First-principles data

non-crystalline Ga-Zn oxide of metal composition Ga:Zn = 1:5, Zn atom (bonded to 3 O and 1 H; to 3 O without the defect; 1.73 Å from the defect) at an O vacancy holding one H (charge -1; as H on metal; the missing O was bonded to 4 Zn; nearest metals Zn at 1.6 Å, Zn at 1.7 Å, Zn at 1.7 Å, Zn at 2.2 Å and Zn at 3.5 Å)
functional: LAK on r2SCAN geometries
remark: such values missed their lab check; a learned potential made the glass; metals trap two of the electrons, and in HSE06 such forms are almost never as stable as charge +1
quadrupole coupling C_Q of ⁶⁷Zn: -17.7 MHz

Mo((CH₃)₃CN)2(N(CH₃)₂)2* dissociating to Mo((CH₃)₃CN)(N(CH₃)₂)2* + (CH₃)₃CN* on Mo(321) with θ(O) = 7.8 nm⁻², simulation cell of 1.67 nm² in the surface plane
functional: rev-vdW-DF2
remark: this method missed its lab check on clean surfaces' barriers; the layer rearranges into a higher form than its reference, and a lower one may exist; it may split as it lands
activation barrier from the adsorbed reactant: 0.54 eV